Calculations on bulk diffusion of Nb in Mo with RPBE (remark: the same calculation in r2SCAN missed its lab check) yield an activation energy including any defect formation of 3.99 eV. With r2SCAN on r2SCAN+rVV10 geometries, we obtain for a surface O atom (bonded to 3 Hf; 4.7 Å below the adsorbate-free surface's top heavy atom; one of 2 alike) beside intact adsorbed TaCl5 on fluorinated monoclinic HfO2(-111), with 18.3 F per nm² (coverage 0.76 per nm²) (remark: the surface is metastable, as it has a lower form; partly dissociated, with a bond stretched by over 18%; a bond of the surface opens) a Bader charge of O (ground state) of -1.27 e, a Bader charge of O (with the core hole, counting its charge) of -0.77 e and a range of the initial-state O 1s shifts over the like atoms (highest less lowest) of 0.08 eV.